First-principles data

r2SCAN+rVV10 run on C15H9ClO [P21] finished: mean Bader basin volume (C) = 10.3 Å³, mean Bader basin volume (H) = 6.3 Å³, mean Bader basin volume (O) = 19.5 Å³, mean Bader basin volume (Cl) = 29.8 Å³
r²SCAN run on CoIr4Sc5 [P4/mmm, No. 123] finished: reflectance (450 nm) = 37 %, reflectance (550 nm) = 49 %, reflectance (633 nm) = 61 %, reflectance (650 nm) = 63 %
r2SCAN+rVV10 run on GdInCl6 [C2] finished: mean Bader charge (Gd) = 2.11 e, mean Bader charge (In) = 1.74 e, mean Bader charge (Cl) = -0.64 e
r²SCAN run on PdAgSn2 [P-3m1] finished: interband ε2 (3 eV) = 5.8, interband ε2 (5 eV) = 4.0
r2SCAN+rVV10 run on C8H10N4O5 [P-1, No. 2] finished: shear modulus = 7.0 GPa, Young's modulus = 18.9 GPa, Poisson ratio = 0.34, density = 1.66 g/cm³, hydrostatic bulk modulus = 18.5 GPa, universal anisotropy index = 1.4
HSE run on (NH4)2Co(H2P2O7)2·2H2O [P-1] finished: calculated band gap = 5.13 eV
HSE run on C18H28FeN14O2Se2 [P-1, No. 2] finished: calculated band gap = 4.01 eV
r²SCAN run on CoIr2Ni8 [C2/m, No. 12] finished: magnetic moment = 0.83 μB/atom
r2SCAN+rVV10 run on C13H8BrNOS [P21, No. 4] finished: elastic constant (C46) = 1.3 GPa
r²SCAN run on BeGe2N4Zn [I-4, No. 82] finished: r2SCAN gap without the coupling = 2.91 eV
r2SCAN+rVV10 run on As5AuBa8 [I-4, No. 82] finished: magnetic moment = 0.00 μB/atom
r2SCAN+rVV10 run on AlPoSi [R-3m, No. 166] finished: field gradient Vzz (Al) = -3.48 ×10²¹ V/m², field gradient's asymmetry (Al) = 0.00, quadrupole coupling size (Al) = 12.4 MHz, highest NQR line (Al) = 3.71 MHz, field gradient Vzz (Si) = -2.41 ×10²¹ V/m², field gradient's asymmetry (Si) = 0.00
r²SCAN run on AlFe5Ti4 [P4/mmm, No. 123] finished: mean Bader charge (Ti) = 1.30 e, mean Bader charge (Fe) = -1.38 e, mean Bader charge (Al) = 1.70 e
r2SCAN+rVV10 run on Cs2Au3Sb4 [Fmmm] finished: colour CIELAB (L*) = 70, colour CIELAB (a*) = -2, colour CIELAB (b*) = -1, colour CIELAB (C*) = 2
r²SCAN run on B4HoMo [Pbam, No. 55] finished: mean Bader charge (Ho) = 1.69 e, mean Bader charge (Mo) = 0.75 e, mean Bader charge (B) = -0.61 e
r2SCAN+rVV10 run on La4AsTe2S [P2/m] finished: states at the Fermi level = 0.44 per eV per atom